Calculated properties

According to DFT (PBEsol), Ca₂Pt₂Pd₂P₃ (I4̄m2, no. 119) has a ΔE_f of -1.00 eV/atom. At the r2SCAN meta-GGA level, BaRu₂Ga₅ (Immm, no. 71) shows a ΔE_f of -0.37 eV/atom. At the DFT (PBEsol) level, Ti₄MoC₂N₃ (R3m, no. 160) shows a ΔE_f of -1.24 eV/atom. According to HSE06 hybrid DFT, Sr4RhAg3 (R-3m) has a ΔE_f of -0.21 eV/atom. At the HSE06+D3(BJ) level, NbPtS₂Se₂ (Pm, no. 6) (remark: doubtful: it includes the strain energy of another functional's geometry) shows a ΔE_f of -0.64 eV/atom. At the TPSS level, Cu₂HgSiSe₄ (Pmn2₁, no. 31) (remark: doubtful: it includes the strain energy of another functional's geometry) shows a ΔE_f of -0.23 eV/atom. At the HSE06 hybrid DFT level, Nb₂MoIr (Fm3̄m, no. 225) shows a ΔE_f of -0.40 eV/atom. At the r2SCAN meta-GGA level, Hg₈Ge (I4/mmm, no. 139) shows a ΔE_f of 0.14 eV/atom. At the PET-MAD-S 1.6 (machine-learned potential) level, SrAuSeF (P4/nmm, no. 129) shows a ΔE_f of -2.13 eV/atom. At the DFT (PBEsol) level, YLu₂NbO₇ (Cmcm, no. 63) shows a ΔE_f of -3.41 eV/atom. At the PET-OMat-S (machine-learned potential) level, Ba5Mg (P-62m) shows a ΔE_f of 0.07 eV/atom. According to MS0, CaCo₂Sn₂ (I4/mmm, no. 139) has a ΔE_f of -0.20 eV/atom. According to DFT (PBEsol), LaScAl₄ (Pmma, no. 51) has a ΔE_f of -0.46 eV/atom. At the r2SCAN meta-GGA level, Rh₂Mg₃ (P3̄m1, no. 164) shows a ΔE_f of -0.29 eV/atom. At the HSE06 hybrid DFT level, MgPb₃Se₂Te₂ (R3m, no. 160) shows a ΔE_f of -0.66 eV/atom. According to r2SCAN meta-GGA, CoNi₇B₄ (Cmm2, no. 35) has a ΔE_f of -0.27 eV/atom. At the DFT-LDA level, CuPdNi₂Al₂ (Amm2, no. 38) (remark: doubtful: it includes the strain energy of another functional's geometry) shows a ΔE_f of -0.48 eV/atom. At the PET-OMat-S (machine-learned potential) level, Ba₂EuSb₂ (P3̄m1, no. 164) shows a ΔE_f of -0.96 eV/atom. According to DFT-LDA, PdTaF6 (C2/m) (remark: doubtful: it includes the strain energy of another functional's geometry) has a ΔE_f of -2.74 eV/atom. At the r2SCAN meta-GGA level, NiPt₂PdSi₄ (Pm, no. 6) shows a ΔE_f of -0.60 eV/atom. At the DFT (PBEsol) level, CsMg₂Zn₂As₃ (Pmmm, no. 47) shows a ΔE_f of -0.48 eV/atom. At the HSE06+D3(BJ) level, W₃TaSe₈ (P6̄m2, no. 187) (remark: doubtful: it includes the strain energy of another functional's geometry) shows a ΔE_f of -0.68 eV/atom. According to HSE06 hybrid DFT, LiCd₂GaTe₄ (I4̄, no. 82) has a ΔE_f of -0.66 eV/atom. According to HSE06 hybrid DFT, RhAuCu4 (Pmmm) (remark: doubtful: it includes the strain energy of another functional's geometry) has a ΔE_f of 0.02 eV/atom. According to vdW-DF3-opt2, AgCu5P (P4/mmm) has a ΔE_f of 0.04 eV/atom. At the r2SCAN meta-GGA level, Sc₆ZrSnO₂ (Cm, no. 8) shows a ΔE_f of -1.44 eV/atom. According to SCAN+rVV10, YNi2Ge (P63/mmc) (remark: doubtful: it includes the strain energy of another functional's geometry) has a ΔE_f of -0.68 eV/atom. According to RPA@r2SCAN, MoIrCo (P2₁/m, no. 11) (remark: doubtful: it includes the strain energy of another functional's geometry) has a ΔE_f of -0.13 eV/atom. According to WC, Hg₄Te₂SSe (Cm, no. 8) (remark: doubtful: it includes the strain energy of another functional's geometry) has a ΔE_f of -0.16 eV/atom. At the AM05 level, Na2MgH4 (I4/mmm) shows a ΔE_f of -0.20 eV/atom. According to TPSS, V₅Ta₃ (P4/mmm, no. 123) (remark: doubtful: it includes the strain energy of another functional's geometry) has a ΔE_f of 0.02 eV/atom. According to HSE06 hybrid DFT, In₅GaP₄Sb₂ (Pm, no. 6) (remark: doubtful: it includes the strain energy of another functional's geometry) has a ΔE_f of -0.27 eV/atom.